DFT results

When the isolated neutral Os–Tl diatomic system (lowest-lying state found, unrestricted orbitals) is calculated with scalar-relativistic r2SCAN, the total spin squared ⟨S²⟩ at an interatomic distance of 1.6 Å is 0.83, the total spin squared ⟨S²⟩ at an interatomic distance of 1.8 Å is 1.26, the total spin squared ⟨S²⟩ at an interatomic distance of 2 Å is 3.80, the total spin squared ⟨S²⟩ at an interatomic distance of 2.2 Å is 3.79 and the total spin squared ⟨S²⟩ at an interatomic distance of 2.4 Å is 3.80.

When the isolated neutral Hf–Hg diatomic system (lowest-lying state found, unrestricted orbitals) is calculated with scalar-relativistic r2SCAN, the total spin squared ⟨S²⟩ at an interatomic distance of 2.8 Å is 2.14.